DFT results

With PBEsol, we obtain for the neutral Se_Sn defect in hexagonal SnSc4C2Se (space group P-6m2, hexagonal) (32-atom cell, μ_i = μ_i(pure element)) a formation energy of -0.72 eV. With r2SCAN, we obtain for the neutral O_i defect in scheelite-type barium tungsten oxide (24-atom cell, μ_i = μ_i(pure element)) a formation energy of 1.18 eV. Calculations on the neutral v_Cu defect (next to 10 Cu and 2 P) in cubic Cu7P (space group Fm-3m, cubic) (32-site supercell, μ_P at the P-rich limit) with HSE06 (remark: doubtful: it includes the strain energy of another functional's geometry) yield a formation energy of 0.51 eV. With SevenNet-0 (machine-learned potential), we obtain for the neutral Nb_Pt defect (next to 3 Nb and 9 Pt) in monoclinic Pt7Nb (space group C2/m, monoclinic) (32-site supercell, μ_Pt at the Pt-rich limit) a formation energy of 1.70 eV. Calculations on the neutral v_Hf defect (site 1 of 2) in monoclinic ordered HfGe0.5Si0.5O4 (space group C2, monoclinic) (24-atom cell, μ_i = μ_i(pure element)) with MACE-MPA-0 (machine-learned potential) yield a formation energy of 16.48 eV. With SevenNet-0 (machine-learned potential), we obtain for the neutral v_F defect (site 4 of 4) in monoclinic Ge2OF4 (space group Cc, monoclinic) (28-atom cell, μ_i = μ_i(pure element)) (remark: doubtful: it includes the strain energy of another functional's geometry) a formation energy of 3.15 eV. Calculations on the neutral v_Zn defect (site 1 of 5) in rhombohedral Zn5Cd2S5Se2 (space group R3m, rhombohedral) (42-atom cell, μ_i = μ_i(pure element)) with SevenNet-0 (machine-learned potential) yield a formation energy of 3.39 eV. Calculations on the neutral v_Zr defect (12-fold site) in triclinic ZrHf3O (space group P1, triclinic) (30-atom cell, μ_i = μ_i(pure element)) with r2SCAN yield a formation energy of 3.22 eV.